DFT results

formula  symmetry  case  theory  remark  result
Co3Fe3Pt2  P2_1/m, no. 11  2/2 superlattice  PBEsol  -  mean distance from Co to its 12 nearest neighbours 2.557 Å; mean distance from Fe to its 12 nearest neighbours 2.579 Å
Co3Ir4Ni3  Pmmn, no. 59  2/2 superlattice  PBEsol  -  mean distance from Co to its 12 nearest neighbours 2.557 Å
CoCrFeRu  Pmm2, no. 25  4/4 superlattice  PBEsol  doubtful  mean distance from Co to its 12 nearest neighbours 2.511 Å
Co3Fe3Ni2  P2/c, no. 13  2/2 superlattice  PBEsol  -  mean distance from Co to its 12 nearest neighbours 2.471 Å; mean distance from Fe to its 12 nearest neighbours 2.478 Å